Relaxed structures from a DFT study of these cases:
- (ethylcyclopentadienyl)(pyrrolyl)ruthenium adsorbed on a full inhibitor layer of aniline (bound by aniline → C6H6N* + ½ H2; 4.5 per nm²) on bare TiN(100)
- the reaction Ru(EtCp)(NC4H4) → C11H12NRu* + H* (by C-H scission, on the surface's metal atoms; Ru(EtCp)(NC4H4) = (ethylcyclopentadienyl)(pyrrolyl)ruthenium) at a full inhibitor layer of aniline (bound by aniline → C6H6N* + ½ H2; 4.5 per nm²) on bare TiN(100)
- the reaction [C6H6N]* + Ru(EtCp)(NC4H4) → EtCp* + [C6H6N]Ru(NC4H4) (Ru(EtCp)(NC4H4) = (ethylcyclopentadienyl)(pyrrolyl)ruthenium) at a full inhibitor layer of aniline (bound by aniline → C6H6N* + ½ H2; 4.5 per nm²) on bare TiN(100)
- (ethylcyclopentadienyl)(pyrrolyl)ruthenium adsorbed on a full inhibitor layer of aniline (bound by aniline → C6H6N* + ½ H2; 4.5 per nm²), less one molecule per cell, on bare TiN(100)
- the reaction Ru(EtCp)(NC4H4) → C11H12NRu* + H* (by C-H scission, on the surface's metal atoms; Ru(EtCp)(NC4H4) = (ethylcyclopentadienyl)(pyrrolyl)ruthenium) at a full inhibitor layer of aniline (bound by aniline → C6H6N* + ½ H2; 4.5 per nm²), less one molecule per cell, on bare TiN(100)
- the reaction [C6H5N]H* + Ru(EtCp)(NC4H4) → [C6H5N]Ru(NC4H4)* + EtCpH (Ru(EtCp)(NC4H4) = (ethylcyclopentadienyl)(pyrrolyl)ruthenium) at a full inhibitor layer of aniline (bound by aniline → C6H6N* + ½ H2; 4.5 per nm²), less one molecule per cell, on bare TiN(100)

They can include metastable forms and reference structures, such as a clean host or a free molecule. Learned potentials proposed many of the starting structures, and made any amorphous part.

A slab (C59H61N89RuTi80), relaxed in r2SCAN+rVV10 with the first 80 atoms held:
290
Lattice="13.3585 0 0 0 13.3585 0 0 0 30" pbc="T T F"
N 0 0 6
N 6.679 0 6
Ti 4.676 0.668 6
Ti 11.355 0.668 6
N 2.672 1.336 6
N 9.351 1.336 6
Ti 0.668 2.004 6
Ti 7.347 2.004 6
N 5.343 2.672 6
N 12.023 2.672 6
Ti 3.34 3.34 6
Ti 10.019 3.34 6
N 1.336 4.008 6
N 8.015 4.008 6
Ti 6.011 4.676 6
Ti 12.691 4.676 6
N 4.008 5.343 6
N 10.687 5.343 6
Ti 2.004 6.011 6
Ti 8.683 6.011 6
N 0 6.679 6
N 6.679 6.679 6
Ti 4.676 7.347 6
Ti 11.355 7.347 6
N 2.672 8.015 6
N 9.351 8.015 6
Ti 0.668 8.683 6
Ti 7.347 8.683 6
N 5.343 9.351 6
N 12.023 9.351 6
Ti 3.34 10.019 6
Ti 10.019 10.019 6
N 1.336 10.687 6
N 8.015 10.687 6
Ti 6.011 11.355 6
Ti 12.691 11.355 6
N 4.008 12.023 6
N 10.687 12.023 6
Ti 2.004 12.691 6
Ti 8.683 12.691 6
Ti 0 0 8.112
Ti 6.679 0 8.112
N 4.676 0.668 8.112
N 11.355 0.668 8.112
Ti 2.672 1.336 8.112
Ti 9.351 1.336 8.112
N 0.668 2.004 8.112
N 7.347 2.004 8.112
Ti 5.343 2.672 8.112
Ti 12.023 2.672 8.112
N 3.34 3.34 8.112
N 10.019 3.34 8.112
Ti 1.336 4.008 8.112
Ti 8.015 4.008 8.112
N 6.011 4.676 8.112
N 12.691 4.676 8.112
Ti 4.008 5.343 8.112
Ti 10.687 5.343 8.112
N 2.004 6.011 8.112
N 8.683 6.011 8.112
Ti 0 6.679 8.112
Ti 6.679 6.679 8.112
N 4.676 7.347 8.112
N 11.355 7.347 8.112
Ti 2.672 8.015 8.112
Ti 9.351 8.015 8.112
N 0.668 8.683 8.112
N 7.347 8.683 8.112
Ti 5.343 9.351 8.112
Ti 12.023 9.351 8.112
N 3.34 10.019 8.112
N 10.019 10.019 8.112
Ti 1.336 10.687 8.112
Ti 8.015 10.687 8.112
N 6.011 11.355 8.112
N 12.691 11.355 8.112
Ti 4.008 12.023 8.112
Ti 10.687 12.023 8.112
N 2.004 12.691 8.112
N 8.683 12.691 8.112
Ti 4.699 0.651 10.221
Ti 11.377 0.651 10.223
N 2.678 1.33 10.238
N 9.357 1.329 10.237
Ti 0.67 2.002 10.231
Ti 7.35 2.003 10.232
N 5.338 2.678 10.242
N 12.017 2.677 10.241
Ti 3.311 3.355 10.223
Ti 9.99 3.353 10.222
Ti 6.056 4.687 10.23
Ti 12.736 4.686 10.229
N 4.008 5.343 10.249
N 10.687 5.343 10.248
Ti 1.962 6.004 10.222
Ti 8.64 6.004 10.221
Ti 4.701 7.33 10.222
Ti 11.38 7.331 10.22
N 2.679 8.008 10.237
N 9.358 8.009 10.237
Ti 0.671 8.683 10.23
Ti 7.349 8.682 10.231
N 5.338 9.357 10.241
N 12.018 9.357 10.242
Ti 3.312 10.034 10.221
Ti 9.991 10.035 10.222
Ti 6.056 11.365 10.229
Ti 12.736 11.366 10.23
N 4.007 12.022 10.248
N 10.687 12.023 10.249
Ti 1.96 12.683 10.221
Ti 8.64 12.685 10.222
N 6.676 0.006 10.258
N 13.355 0.006 10.259
N 1.338 4.001 10.256
N 8.018 4.002 10.255
N 6.677 6.686 10.259
N 13.356 6.686 10.258
N 1.339 10.681 10.255
N 8.018 10.681 10.255
Ti 2.664 1.341 12.224
Ti 9.337 1.341 12.23
Ti 5.352 2.663 12.225
Ti 12.031 2.663 12.223
Ti 4.002 5.345 12.24
Ti 10.682 5.347 12.237
Ti 2.664 8.021 12.224
Ti 9.345 8.021 12.224
Ti 5.352 9.342 12.224
Ti 12.031 9.343 12.224
Ti 4.001 12.024 12.238
Ti 10.681 12.025 12.239
N 4.644 0.669 12.325
N 11.325 0.669 12.327
N 0.67 2.005 12.331
N 7.348 2.006 12.331
N 3.36 3.332 12.338
N 10.041 3.334 12.329
N 6.007 4.679 12.342
N 12.683 4.679 12.342
N 2.016 6.015 12.325
N 8.696 6.017 12.326
N 4.648 7.347 12.33
N 11.326 7.348 12.327
N 0.672 8.686 12.328
N 7.351 8.685 12.331
N 3.362 10.01 12.333
N 10.041 10.011 12.336
N 6.004 11.358 12.339
N 12.685 11.358 12.342
N 2.016 12.695 12.324
N 8.693 12.696 12.324
Ti 1.368 4.001 12.536
Ti 8.05 4.006 12.534
Ti 6.653 6.67 12.526
Ti 13.331 6.669 12.514
Ti 1.371 10.681 12.534
Ti 8.049 10.681 12.533
Ti 6.648 13.347 12.521
Ti 13.33 13.348 12.525
H 9.682 1.832 14.355
H 2.878 8.437 14.437
N 6.569 0.165 14.486
N 13.268 0.17 14.492
H 2.835 1.75 14.455
N 1.416 4.039 14.501
N 8.128 4.024 14.499
N 6.601 6.855 14.497
N 13.275 6.866 14.483
H 9.512 8.434 14.458
N 1.446 10.722 14.497
N 8.112 10.736 14.494
H 5.143 4.606 14.594
H 11.79 4.63 14.633
H 5.153 11.241 14.612
H 11.876 11.238 14.617
H 0.454 0.984 14.775
H 7.131 0.966 14.773
H 1.022 4.926 14.816
H 0.491 7.661 14.758
H 7.166 7.653 14.784
H 1.059 11.609 14.818
H 7.725 11.628 14.802
H 7.727 4.89 14.855
C 9.203 2 15.319
C 2.445 2.037 15.43
C 2.487 8.719 15.414
C 9.142 8.741 15.436
C 8.46 3.18 15.526
C 5.207 5.145 15.535
C 5.202 11.797 15.544
C 1.74 3.249 15.571
C 11.865 5.19 15.561
C 5.96 6.333 15.598
C 12.624 6.377 15.592
C 1.783 9.93 15.562
C 8.447 9.959 15.57
C 11.925 11.788 15.552
C 5.918 13.009 15.586
C 12.636 13.003 15.599
H 10.045 0.212 16.143
H 3.343 6.989 16.336
H 3.294 0.308 16.361
C 9.49 1.118 16.353
H 9.999 7.025 16.382
C 2.762 1.238 16.519
C 2.81 7.917 16.498
C 9.471 7.958 16.532
H 4.107 3.659 16.609
H 10.887 10.276 16.649
H 10.769 3.734 16.68
C 4.644 4.595 16.679
C 11.315 4.668 16.725
H 4.181 10.282 16.653
C 4.677 11.242 16.703
C 11.389 11.232 16.706
C 6.015 0.306 16.83
C 12.736 0.295 16.846
C 12.758 7.036 16.831
H 13.256 1.245 16.899
H 6.531 1.257 16.876
C 8.085 3.466 16.859
C 1.394 3.631 16.887
C 6.089 6.958 16.857
H 6.648 7.884 16.927
H 13.313 7.966 16.87
C 1.449 10.311 16.881
C 8.12 10.364 16.883
H 0.868 4.568 17.036
H 0.927 11.249 17.037
H 7.603 11.307 17.025
H 7.539 4.384 17.059
C 9.09 1.41 17.649
C 2.41 1.635 17.804
C 2.465 8.311 17.786
C 9.137 8.378 17.815
C 8.412 2.604 17.892
C 4.787 5.22 17.913
C 11.478 5.319 17.945
C 4.812 11.886 17.928
C 11.514 11.877 17.931
C 1.732 2.842 17.973
C 5.518 6.405 17.99
C 12.202 6.509 17.982
C 1.791 9.519 17.963
C 8.464 9.588 17.976
C 5.481 13.107 17.978
C 12.189 13.095 17.988
H 9.314 0.735 18.465
H 2.721 7.685 18.631
H 2.66 1.011 18.652
H 9.396 7.77 18.671
H 4.336 4.784 18.795
H 11.044 4.908 18.848
H 4.404 11.437 18.825
H 11.09 11.436 18.825
H 5.591 0.277 18.919
H 12.286 0.261 18.932
H 8.14 2.852 18.911
H 5.641 6.91 18.942
H 12.335 7.04 18.919
H 1.454 3.172 18.968
H 1.521 9.849 18.96
H 8.201 9.935 18.97
H 10.958 2.589 19.168
H 8.55 5.45 19.234
H 6.481 3.928 19.777
C 10.922 2.582 20.247
C 8.648 5.453 20.31
H 10.474 6.707 20.659
N 9.94 1.868 20.91
H 12.686 3.792 20.916
C 6.528 4.032 20.864
H 5.662 4.649 21.139
C 9.663 6.119 21.062
H 7.235 2.019 21.209
C 11.826 3.191 21.164
C 7.767 4.789 21.224
H 5.467 2.185 21.257
C 6.412 2.663 21.525
Ru 9.797 3.992 21.452
C 10.207 2.028 22.257
C 9.417 5.87 22.448
C 11.364 2.834 22.463
C 8.249 5.053 22.546
H 6.447 2.742 22.613
H 9.592 1.543 22.999
H 10.005 6.242 23.273
H 11.804 3.104 23.41
H 7.804 4.697 23.463

A slab (C59H61N89RuTi80), relaxed in r2SCAN+rVV10 with the first 80 atoms held:
290
Lattice="13.3585 0 0 0 13.3585 0 0 0 30" pbc="T T F"
N 0 0 6
N 6.679 0 6
Ti 4.676 0.668 6
Ti 11.355 0.668 6
N 2.672 1.336 6
N 9.351 1.336 6
Ti 0.668 2.004 6
Ti 7.347 2.004 6
N 5.343 2.672 6
N 12.023 2.672 6
Ti 3.34 3.34 6
Ti 10.019 3.34 6
N 1.336 4.008 6
N 8.015 4.008 6
Ti 6.011 4.676 6
Ti 12.691 4.676 6
N 4.008 5.343 6
N 10.687 5.343 6
Ti 2.004 6.011 6
Ti 8.683 6.011 6
N 0 6.679 6
N 6.679 6.679 6
Ti 4.676 7.347 6
Ti 11.355 7.347 6
N 2.672 8.015 6
N 9.351 8.015 6
Ti 0.668 8.683 6
Ti 7.347 8.683 6
N 5.343 9.351 6
N 12.023 9.351 6
Ti 3.34 10.019 6
Ti 10.019 10.019 6
N 1.336 10.687 6
N 8.015 10.687 6
Ti 6.011 11.355 6
Ti 12.691 11.355 6
N 4.008 12.023 6
N 10.687 12.023 6
Ti 2.004 12.691 6
Ti 8.683 12.691 6
Ti 0 0 8.112
Ti 6.679 0 8.112
N 4.676 0.668 8.112
N 11.355 0.668 8.112
Ti 2.672 1.336 8.112
Ti 9.351 1.336 8.112
N 0.668 2.004 8.112
N 7.347 2.004 8.112
Ti 5.343 2.672 8.112
Ti 12.023 2.672 8.112
N 3.34 3.34 8.112
N 10.019 3.34 8.112
Ti 1.336 4.008 8.112
Ti 8.015 4.008 8.112
N 6.011 4.676 8.112
N 12.691 4.676 8.112
Ti 4.008 5.343 8.112
Ti 10.687 5.343 8.112
N 2.004 6.011 8.112
N 8.683 6.011 8.112
Ti 0 6.679 8.112
Ti 6.679 6.679 8.112
N 4.676 7.347 8.112
N 11.355 7.347 8.112
Ti 2.672 8.015 8.112
Ti 9.351 8.015 8.112
N 0.668 8.683 8.112
N 7.347 8.683 8.112
Ti 5.343 9.351 8.112
Ti 12.023 9.351 8.112
N 3.34 10.019 8.112
N 10.019 10.019 8.112
Ti 1.336 10.687 8.112
Ti 8.015 10.687 8.112
N 6.011 11.355 8.112
N 12.691 11.355 8.112
Ti 4.008 12.023 8.112
Ti 10.687 12.023 8.112
N 2.004 12.691 8.112
N 8.683 12.691 8.112
Ti 11.412 0.641 10.224
Ti 4.721 0.667 10.206
N 2.686 1.327 10.24
N 9.375 1.335 10.239
Ti 0.685 2.034 10.221
Ti 7.344 1.992 10.227
N 12.023 2.68 10.24
Ti 3.343 3.343 10.234
Ti 9.994 3.357 10.217
Ti 6.051 4.65 10.243
Ti 12.737 4.691 10.221
N 4.013 5.332 10.249
N 10.686 5.348 10.244
Ti 1.968 5.99 10.215
Ti 8.637 6.023 10.22
N 13.348 6.686 10.249
Ti 4.695 7.316 10.22
Ti 11.342 7.352 10.221
N 2.67 7.997 10.229
N 9.341 8.013 10.246
Ti 0.663 8.678 10.215
Ti 7.358 8.687 10.243
N 5.336 9.352 10.235
Ti 3.301 10.015 10.21
Ti 12.719 11.348 10.242
Ti 6.046 11.378 10.204
N 3.999 12.02 10.224
Ti 1.95 12.683 10.217
Ti 8.663 12.697 10.23
N 0.01 0.011 10.263
N 6.687 0.005 10.263
N 5.348 2.667 10.275
N 1.351 4.004 10.251
N 8.022 4.001 10.26
N 6.668 6.676 10.261
N 12.009 9.354 10.275
Ti 9.987 10.039 10.27
N 1.333 10.678 10.256
N 8.007 10.701 10.281
N 10.697 12.025 10.293
Ti 9.39 1.347 12.209
Ti 2.68 1.35 12.219
Ti 12.047 2.693 12.218
Ti 4.003 5.315 12.243
Ti 10.684 5.343 12.223
Ti 2.658 8.006 12.216
Ti 5.333 9.327 12.206
N 9.955 10.042 12.242
Ti 3.997 12.003 12.19
N 4.649 0.608 12.259
N 7.414 1.99 12.28
N 0.694 2.053 12.305
N 10.055 3.334 12.347
N 12.688 4.684 12.334
N 2.014 6.01 12.3
N 8.679 6.005 12.304
N 4.632 7.341 12.316
N 11.318 7.335 12.296
N 0.657 8.673 12.309
N 7.307 8.708 12.34
Ti 12.028 9.308 12.34
N 3.346 10.007 12.326
N 5.947 11.36 12.255
N 12.737 11.36 12.289
N 2.028 12.691 12.317
N 8.713 12.753 12.295
N 11.384 0.681 12.4
Ti 5.371 2.595 12.395
N 3.373 3.303 12.369
N 6.003 4.654 12.356
Ti 9.272 7.988 12.388
Ti 10.756 12.011 12.418
Ti 0.041 0.064 12.508
Ti 8.062 4.001 12.53
Ti 6.606 6.647 12.515
Ti 13.33 6.665 12.472
Ti 1.364 10.664 12.505
Ti 7.976 10.859 12.502
Ti 1.381 4.003 12.602
Ti 6.623 0.062 12.755
Ru 10.218 10.099 14.169
N 5.965 1.523 14.287
H 3.125 8.451 14.275
N 7.315 12.076 14.334
H 12.115 12.165 14.347
N 13.27 6.906 14.449
N 0.414 0.143 14.48
N 8.113 4.151 14.49
N 1.491 4.27 14.514
H 1.238 5.264 14.546
N 6.477 6.771 14.483
N 9.127 8.03 14.472
N 1.392 10.537 14.521
H 1.279 12.967 14.532
H 4.03 12.988 14.524
H 6.76 2.086 14.581
H 11.97 4.575 14.58
H 7.742 5.094 14.633
H 5.274 10.251 14.578
H 8.169 12.541 14.636
H 5.049 4.484 14.703
H 6.989 7.612 14.737
H 0.402 7.757 14.71
H 7.72 9.629 14.779
H 0.734 11.2 14.919
H 9.117 1.714 14.956
C 11.365 11.654 14.95
H 10.068 6.227 15.067
C 2.629 8.553 15.238
C 8.535 9.074 15.212
H 10.023 0.009 15.436
H 2.179 1.807 15.364
H 12.004 2.023 15.4
C 9.584 7.131 15.382
C 4.362 0.066 15.463
C 5.313 1.093 15.457
C 11.996 5.131 15.512
C 1.826 9.681 15.505
C 5.729 10.578 15.511
C 6.718 11.572 15.505
C 5.173 5.05 15.623
C 5.885 6.26 15.614
C 12.641 6.376 15.55
H 12.584 9.849 15.59
C 8.39 3.595 15.708
C 0.002 0.386 15.775
C 1.695 3.853 15.811
C 11.771 10.528 15.788
C 10.478 12.453 15.78
C 8.886 2.289 15.852
H 3.509 6.749 15.956
C 2.038 2.543 16.147
C 12.433 1.366 16.152
C 2.943 7.63 16.221
H 1.366 12.306 16.529
H 10.893 3.665 16.575
H 1.331 5.799 16.617
C 8.674 8.793 16.577
H 3.289 11.986 16.616
C 5.701 1.611 16.702
H 6.4 2.434 16.732
C 11.433 4.594 16.654
C 9.321 7.559 16.676
H 4.524 9.261 16.674
C 5.285 10.023 16.701
C 7.177 12.017 16.75
C 3.926 12.86 16.651
H 4.152 3.598 16.805
C 4.692 4.531 16.816
H 7.8 5.341 16.81
C 6.043 6.93 16.843
C 12.684 7.045 16.785
H 6.571 7.87 16.849
H 13.173 8.008 16.83
H 7.864 12.849 16.769
C 0.569 12.975 16.802
C 8.146 4.323 16.892
C 1.545 4.774 16.86
C 1.456 9.856 16.861
C 11.138 10.672 17.033
C 10.344 11.859 17.005
C 9.066 1.739 17.112
H 0.801 10.671 17.124
H 9.48 0.751 17.212
H 8.281 9.405 17.373
C 12.12 1.541 17.495
C 2.161 2.182 17.478
C 2.576 7.837 17.546
H 9.56 7.013 17.573
H 2.4 1.165 17.719
H 11.451 2.331 17.79
H 9.738 12.194 17.832
C 5.228 1.078 17.887
C 11.543 5.233 17.883
C 12.181 6.467 17.935
C 1.858 8.981 17.856
C 5.808 10.426 17.922
C 6.744 11.452 17.937
C 4.365 13.349 17.872
C 4.906 5.178 18.027
C 5.577 6.395 18.027
H 11.033 8.788 17.951
C 8.318 3.761 18.141
C 0.193 13.095 18.123
C 1.648 4.403 18.184
C 11.324 9.807 18.224
C 8.772 2.453 18.267
H 2.85 7.115 18.301
H 12.4 9.741 18.435
C 12.634 0.715 18.483
C 1.956 3.09 18.508
H 5.566 1.503 18.826
H 11.125 4.781 18.774
H 5.456 9.973 18.841
H 4.033 12.888 18.795
H 4.531 4.741 18.944
H 12.275 6.993 18.88
H 1.555 9.176 18.88
H 7.125 11.838 18.877
H 0.658 12.462 18.874
H 8.092 4.356 19.02
H 1.49 5.148 18.957
H 5.734 6.94 18.953
H 8.916 1.998 19.24
H 9.495 10.265 19.298
H 12.355 0.866 19.519
H 2.033 2.768 19.54
C 10.574 10.253 19.47
H 10.875 11.256 19.779
H 10.77 9.572 20.299

A slab (C53H55N88RuTi80), relaxed in r2SCAN+rVV10 with the first 80 atoms held:
277
Lattice="13.3585 0 0 0 13.3585 0 0 0 32.5" pbc="T T F"
N 0 0 6
N 6.679 0 6
Ti 4.676 0.668 6
Ti 11.355 0.668 6
N 2.672 1.336 6
N 9.351 1.336 6
Ti 0.668 2.004 6
Ti 7.347 2.004 6
N 5.343 2.672 6
N 12.023 2.672 6
Ti 3.34 3.34 6
Ti 10.019 3.34 6
N 1.336 4.008 6
N 8.015 4.008 6
Ti 6.011 4.676 6
Ti 12.691 4.676 6
N 4.008 5.343 6
N 10.687 5.343 6
Ti 2.004 6.011 6
Ti 8.683 6.011 6
N 0 6.679 6
N 6.679 6.679 6
Ti 4.676 7.347 6
Ti 11.355 7.347 6
N 2.672 8.015 6
N 9.351 8.015 6
Ti 0.668 8.683 6
Ti 7.347 8.683 6
N 5.343 9.351 6
N 12.023 9.351 6
Ti 3.34 10.019 6
Ti 10.019 10.019 6
N 1.336 10.687 6
N 8.015 10.687 6
Ti 6.011 11.355 6
Ti 12.691 11.355 6
N 4.008 12.023 6
N 10.687 12.023 6
Ti 2.004 12.691 6
Ti 8.683 12.691 6
Ti 0 0 8.112
Ti 6.679 0 8.112
N 4.676 0.668 8.112
N 11.355 0.668 8.112
Ti 2.672 1.336 8.112
Ti 9.351 1.336 8.112
N 0.668 2.004 8.112
N 7.347 2.004 8.112
Ti 5.343 2.672 8.112
Ti 12.023 2.672 8.112
N 3.34 3.34 8.112
N 10.019 3.34 8.112
Ti 1.336 4.008 8.112
Ti 8.015 4.008 8.112
N 6.011 4.676 8.112
N 12.691 4.676 8.112
Ti 4.008 5.343 8.112
Ti 10.687 5.343 8.112
N 2.004 6.011 8.112
N 8.683 6.011 8.112
Ti 0 6.679 8.112
Ti 6.679 6.679 8.112
N 4.676 7.347 8.112
N 11.355 7.347 8.112
Ti 2.672 8.015 8.112
Ti 9.351 8.015 8.112
N 0.668 8.683 8.112
N 7.347 8.683 8.112
Ti 5.343 9.351 8.112
Ti 12.023 9.351 8.112
N 3.34 10.019 8.112
N 10.019 10.019 8.112
Ti 1.336 10.687 8.112
Ti 8.015 10.687 8.112
N 6.011 11.355 8.112
N 12.691 11.355 8.112
Ti 4.008 12.023 8.112
Ti 10.687 12.023 8.112
N 2.004 12.691 8.112
N 8.683 12.691 8.112
N 13.353 0.003 10.242
Ti 4.699 0.654 10.211
Ti 11.361 0.662 10.245
N 2.674 1.327 10.241
Ti 0.66 2.004 10.236
N 5.334 2.68 10.241
Ti 9.995 3.345 10.238
Ti 3.3 3.355 10.229
Ti 6.043 4.688 10.219
Ti 12.734 4.668 10.229
N 4.004 5.345 10.246
N 10.69 5.341 10.243
Ti 1.958 6.003 10.222
Ti 8.64 6.002 10.21
Ti 4.705 7.331 10.209
Ti 11.392 7.327 10.217
N 2.681 8.008 10.232
N 9.364 8.011 10.225
Ti 0.671 8.685 10.209
Ti 7.352 8.682 10.203
N 5.342 9.36 10.236
N 12.015 9.354 10.228
Ti 3.321 10.037 10.205
Ti 9.986 10.053 10.215
Ti 6.062 11.366 10.24
Ti 12.726 11.355 10.221
N 4.015 12.02 10.239
Ti 1.978 12.67 10.232
Ti 8.643 12.701 10.238
N 6.675 0.009 10.269
N 9.355 1.334 10.251
Ti 7.352 2.009 10.255
N 12.014 2.669 10.278
N 1.334 4.001 10.261
N 8.012 4.007 10.267
N 0 6.677 10.26
N 6.678 6.687 10.256
N 1.34 10.678 10.254
N 8.018 10.69 10.254
N 10.685 12.034 10.265
Ti 2.668 1.337 12.227
Ti 5.338 2.672 12.219
Ti 10.695 5.34 12.219
Ti 4.004 5.36 12.239
Ti 2.687 8.03 12.203
Ti 9.368 8.018 12.194
N 7.369 8.688 12.247
Ti 5.357 9.354 12.218
Ti 12.027 9.352 12.204
Ti 3.982 12.016 12.228
N 4.638 0.673 12.308
Ti 9.323 1.383 12.279
N 0.672 1.976 12.331
Ti 12.037 2.67 12.304
N 10.023 3.354 12.328
N 5.982 4.695 12.341
N 2.029 6.027 12.313
N 8.704 6.046 12.295
N 4.65 7.354 12.314
N 0.669 8.674 12.262
N 3.373 10.01 12.325
N 10.034 10.024 12.332
N 12.68 11.334 12.308
Ti 10.66 12.023 12.271
N 8.678 12.689 12.319
Ti 0.051 13.288 12.338
N 11.348 0.664 12.399
N 7.323 2.037 12.366
N 3.344 3.339 12.351
N 12.68 4.669 12.378
N 11.351 7.349 12.367
N 6.014 11.343 12.395
N 2.015 12.664 12.386
Ti 1.369 3.988 12.526
Ti 7.983 4.067 12.53
Ti 6.649 6.729 12.496
Ti 13.341 6.682 12.491
Ti 1.363 10.636 12.526
Ti 8.062 10.643 12.545
Ti 6.624 13.308 12.517
H 8.491 1.978 14.172
H 8.609 5.386 14.374
N 6.608 7.251 14.423
H 10.393 8.873 14.413
N 6.478 0.149 14.509
N 1.314 3.932 14.502
N 8.112 4.506 14.484
N 0.27 6.838 14.488
N 1.283 10.154 14.454
N 8.169 10.458 14.52
N 13.117 13.199 14.462
Ru 11.184 0.75 14.579
H 3.608 2.539 14.55
H 1.24 7.115 14.626
H 7.218 8.046 14.609
H 0.76 9.287 14.566
H 6.879 1.055 14.722
H 4.777 5.301 14.71
H 0.489 4.449 14.797
H 5.143 11.202 14.842
H 12.177 11.294 14.775
C 9.225 1.564 14.853
H 7.345 10.906 14.924
H 0.727 1.649 14.978
H 11.283 5.621 14.955
H 2.71 12.365 14.966
H 8.718 12.743 15.018
C 12.498 12.218 15.226
C 9.277 0.23 15.377
C 0.22 0.781 15.353
H 10.298 3.422 15.446
C 10.153 9.286 15.387
C 3.13 2.664 15.516
C 4.789 6.046 15.506
C 5.759 7.066 15.483
C 10.136 2.368 15.599
C 1.929 3.393 15.6
C 9.012 10.095 15.554
H 6.492 2.708 15.654
C 13.131 6.449 15.703
C 1.673 10.621 15.686
C 6.203 12.875 15.696
C 7.722 4.461 15.799
C 11.881 5.817 15.844
C 5.519 11.649 15.758
C 2.417 11.795 15.843
C 6.902 3.455 16.326
H 8.742 6.295 16.289
H 11.872 8.392 16.277
C 10.127 0.273 16.519
H 4.643 1.58 16.549
C 11 9.006 16.45
H 3.243 5.078 16.616
C 3.96 5.885 16.606
C 5.859 7.893 16.619
H 6.628 8.661 16.633
C 12.795 12.446 16.596
C 0.122 0.278 16.67
C 10.632 1.577 16.686
C 3.727 2.148 16.652
C 8.147 5.475 16.684
H 1.512 7.092 16.797
H 0.67 9.047 16.751
C 6.627 0.073 16.927
H 7.177 1.004 16.918
C 1.344 3.524 16.878
C 0.516 6.672 16.884
C 1.276 9.938 16.854
C 8.745 10.538 16.867
H 0.402 4.05 16.961
H 4.679 10.124 16.977
C 5.263 11.033 16.972
H 7.869 11.145 17.042
C 11.396 5.48 17.098
C 2.713 12.27 17.107
H 10.351 12.786 17.15
H 10.428 5.006 17.179
H 3.279 13.185 17.201
H 12.511 11.788 17.401
H 0.514 0.769 17.544
H 12.034 2.875 17.637
C 6.563 3.446 17.671
C 4.062 6.723 17.71
C 5.028 7.723 17.71
C 10.734 9.478 17.729
C 11.334 2.08 17.896
C 3.165 2.332 17.911
C 9.582 10.233 17.927
C 1.96 3.021 18.009
C 7.79 5.471 18.018
H 5.928 2.658 18.054
C 0.009 6.361 18.131
C 1.597 10.409 18.114
C 6.369 12.805 18.134
C 5.689 11.591 18.171
C 12.116 5.763 18.253
C 2.313 11.594 18.252
H 11.901 1.273 18.36
H 9.664 3.377 18.452
C 7.003 4.444 18.531
H 11.402 9.241 18.549
H 3.416 6.573 18.568
H 5.141 8.374 18.571
H 8.123 6.281 18.657
H 3.647 1.925 18.793
C 10.287 2.596 18.891
H 9.328 10.6 18.916
H 1.487 3.163 18.975
H 0.608 6.564 19.012
H 1.267 9.857 18.988
H 5.467 11.104 19.112
H 6.713 13.27 19.053
H 9.621 1.788 19.203
H 11.709 5.51 19.225
H 2.566 11.981 19.232
H 6.717 4.434 19.575
H 10.775 3.001 19.779
